Calculated properties

Fe7PdN (iron palladium nitride) (I-4m2) by r²SCAN => crystallographic density Dx 8.02 g/cc, formation energy with respect to competing phases 53 meV per atom, crystal binding energy relative to isolated atoms 4.65 eV atom⁻¹, N(EF) 0.85 per eV per atom
HoBi2O4Br (P4/mmm) by GGA-PBE => crystallographic density Dx 8.46 g/cc, formation energy with respect to competing phases -50 meV per atom
γ-triphosphorus pentanitride by r²SCAN => crystallographic density Dx 3.48 g/cc, formation energy with respect to competing phases 238 meV per atom, crystal binding energy relative to isolated atoms 4.45 eV atom⁻¹; vs experimental value: density = 3.65 g/cm³ (γ)
Rb2CrBr2Cl2 (Cmce) by r2SCAN+U => crystallographic density Dx 3.43 g/cc, formation energy with respect to competing phases -15 meV per atom
NiAs2O4 (P4_2/mbc) by r²SCAN => crystallographic density Dx 4.74 g/cc, formation energy with respect to competing phases -35 meV per atom, crystal binding energy relative to isolated atoms 4.38 eV atom⁻¹
Li2MnCl4 (lithium manganese chloride) (Fd-3m) by r2SCAN+rVV10 => crystallographic density Dx 2.48 g/cc, formation energy with respect to competing phases 25 meV per atom, crystal binding energy relative to isolated atoms 3.61 eV atom⁻¹
K3Nb3O6(BO3)2 (P-62m) by r²SCAN => crystallographic density Dx 3.85 g/cc, formation energy with respect to competing phases -10 meV per atom, crystal binding energy relative to isolated atoms 6.16 eV atom⁻¹
GdAgCuI5 (gadolinium silver copper iodide) (C2) by r²SCAN => crystallographic density Dx 5.30 g/cc, formation energy with respect to competing phases 39 meV per atom, crystal binding energy relative to isolated atoms 3.03 eV atom⁻¹
LuBiO2Se (Cmcm) by r2SCAN+rVV10 => crystallographic density Dx 9.51 g/cc, formation energy with respect to competing phases 144 meV per atom, crystal binding energy relative to isolated atoms 5.31 eV atom⁻¹
Cs2BiInI6 (cesium bismuth indium iodide) (Fm-3m) by r2SCAN+rVV10 => crystallographic density Dx 4.67 g/cc, formation energy with respect to competing phases 40 meV per atom, crystal binding energy relative to isolated atoms 2.56 eV atom⁻¹
Si4P3H7 (P31m) by r²SCAN => crystallographic density Dx 1.12 g/cc, crystal binding energy relative to isolated atoms 3.29 eV atom⁻¹
Cu2MgTcO4 (copper magnesium technetium oxide) (C2/c) by r²SCAN => crystallographic density Dx 5.57 g/cc, formation energy with respect to competing phases -12 meV per atom, crystal binding energy relative to isolated atoms 4.96 eV atom⁻¹
Ni2NbGe (nickel niobium germanide) (Fm-3m) by r²SCAN => crystallographic density Dx 8.97 g/cc, crystal binding energy relative to isolated atoms 5.13 eV atom⁻¹, N(EF) 0.46 per eV per atom
K3Fe5O10 (Cm) by r2SCAN+U => crystallographic density Dx 3.82 g/cc, formation energy with respect to competing phases 56 meV per atom
FeRuP (iron ruthenium phosphide) (Pnma) by r²SCAN => crystallographic density Dx 8.00 g/cc, formation energy with respect to competing phases 10 meV per atom, crystal binding energy relative to isolated atoms 5.20 eV atom⁻¹, N(EF) 0.19 per eV per atom
bromine monochloride (BrCl) (Cmcm), non-spin-polarized by r2SCAN+rVV10 => crystallographic density Dx 3.41 g/cc, crystal binding energy relative to isolated atoms 1.53 eV atom⁻¹
In2ZrF6 (indium zirconium fluoride) (P4_2/m) by GGA-PBE => crystallographic density Dx 2.77 g/cc, formation energy with respect to competing phases 21 meV per atom, crystal binding energy relative to isolated atoms 4.81 eV atom⁻¹
AgPbI3 (silver lead iodide) (R-3) by r2SCAN+rVV10 => crystallographic density Dx 6.01 g/cc, formation energy with respect to competing phases 23 meV per atom, crystal binding energy relative to isolated atoms 2.65 eV atom⁻¹
Cs2PtTe2 (Immm) by r2SCAN+rVV10 => crystallographic density Dx 6.35 g/cc, formation energy with respect to competing phases -49 meV per atom, crystal binding energy relative to isolated atoms 3.52 eV atom⁻¹
rocksalt cesium chloride (Fm-3m) by GGA-PBE => crystallographic density Dx 3.16 g/cc, formation energy with respect to competing phases -1269 meV per atom, crystal binding energy relative to isolated atoms 3.08 eV atom⁻¹; vs experimental value: density = 3.23 g/cm³ (halite type, high-temperature phase); CsCl (Pm-3m): cohesive energy = 153.1 kcal/mol
NaCrS2 (P-3m1) by r2SCAN+rVV10 => crystallographic density Dx 3.25 g/cc, crystal binding energy relative to isolated atoms 4.03 eV atom⁻¹; vs experimental value: NaCrS2 (caswellsilverite, R-3m): density = 3.3 g/cm³ (calculated from cell, X-ray)
Zn2InGaTe4 (Ama2) by r2SCAN+rVV10 => crystallographic density Dx 5.63 g/cc, formation energy with respect to competing phases 117 meV per atom, crystal binding energy relative to isolated atoms 2.75 eV atom⁻¹
Ti3Fe4Pd2Ga3 (P-3m1) by r²SCAN => crystallographic density Dx 8.08 g/cc, formation energy with respect to competing phases 69 meV per atom, crystal binding energy relative to isolated atoms 4.49 eV atom⁻¹, N(EF) 0.58 per eV per atom
Ni3HgSnS2 (R-3m) by r²SCAN => crystallographic density Dx 8.17 g/cc, formation energy with respect to competing phases -12 meV per atom, crystal binding energy relative to isolated atoms 3.73 eV atom⁻¹, N(EF) 0.39 per eV per atom